InGaZnO<sub>4</sub> (P2/m, monoclinic), substitutional osmium on the gallium site, Ga and Zn ordered in rows, charge +3, spin 1, about Cs symmetry, nucleus: Os with 5 O at 1.76 to 2.06 Å, part of the defect and with the most spin; r2SCAN on HSE06 geometries (remark: transition-metal guests' couplings missed their lab check; the orbital term is left out, and may be large; the isotropic part lacks core polarization; in a test radical the isotropic part was over 25% off the all-electron value); axial part b of the ¹⁸⁹Os hyperfine interaction (A∥ = a<sub>iso</sub> + 2b): 32.5 MHz